Computed values

Ni4PdPt3 (I4/mmm) was studied in PBEsol+SOC, where its electronic density of states near the Fermi level (within about 0.2 eV) equals 1.668 states/eV per atom, its maximum local spin moment equals 0.633 μ_B and its maximum magnitude of the site-projected orbital moment equals 0.084 μ_B.